Formula	Symmetry	System	Theory	Result
AgSc5S8	F-43m, cubic	+1% biaxial strain in the (111) plane	HSE06 hybrid DFT	lattice constant a 10.78 Å; density 3.127 g/cm³; mean distance to the nearest neighbour 2.510 Å; shortest distance from Sc to its first shell of neighbours 2.467 Å; longest distance from Sc to its first shell of neighbours 2.682 Å; strain normal to the (111) plane -0.944 %
TaHfCN	P3m1, trigonal	-	MACE-MPA-0 (machine-learned potential)	energy of formation -0.74 eV/atom
Cu2La2Ba2Se3S3	Pm, monoclinic	-	DFT (PBEsol)	mean electron mass 0.60 m_e
TaRh	Pmma	-	DFT-LDA	density of states within about 0.4 eV of the Fermi level 0.827 states/eV per atom